Computed values

[r2SCAN] amorphous In-Zn oxide (In:Zn = 1:5), O atom (neighbours Zn at 1.97 Å (which has 4 O), Zn at 2.03 Å (5 O), In at 2.21 Å (6 O), In at 2.22 Å (6 O); 3.74 Å from the defect) at an O vacancy (charge +2; the missing O was bonded to 3 In; nearest metals In at 2.1 Å, In at 2.3 Å, In at 2.9 Å, Zn at 2.9 Å and Zn at 3.1 Å) (remark: such values missed their lab check; a learned potential made the glass; includes a lasting rearrangement of the glass): electric quadrupole coupling constant C_Q of the O-17 nucleus = -2.68 MHz, quadrupole asymmetry parameter η = 0.40
[LAK on r2SCAN geometries] low-density amorphous InGaZnO4 (5.24 g/cm³), O atom (bonded to 1 In and 2 Ga at 1.85 to 2.17 Å), defect-free, quenched sample 5 (remark: such values missed their lab check; a learned potential made the glass): electric quadrupole coupling constant C_Q of the O-17 nucleus = 3.79 MHz
[LAK on r2SCAN geometries] amorphous indium gallium zinc oxide with an atomic ratio of In:Ga:Zn = 3:2:1, O atom (bonded to 2 In and 1 Ga; 3.08 Å from the defect) at an O vacancy holding two H (charge +2; as one H on metal and a hydroxyl; the missing O was bonded to 2 In, 1 Ga and 1 Zn; nearest metals Ga at 1.9 Å, Zn at 2.4 Å, In at 2.7 Å, In at 3.0 Å and In at 3.7 Å) (remark: such values missed their lab check; a learned potential made the glass): electric quadrupole coupling constant C_Q of the O-17 nucleus = 5.05 MHz
[LAK on r2SCAN geometries] amorphous In-Zn mixed oxide with a molar In-to-Zn ratio of 1:2, O atom (bonded to 1 In and 3 Zn; 3.30 Å from the defect) at an O vacancy (charge 0; the missing O was bonded to 2 In and 3 Zn; nearest metals Zn at 2.0 Å, In at 2.0 Å, Zn at 2.1 Å, In at 2.2 Å and Zn at 2.5 Å) (remark: such values missed their lab check; a learned potential made the glass; it may ionize in a larger cell): electric quadrupole coupling constant C_Q of the O-17 nucleus = 3.91 MHz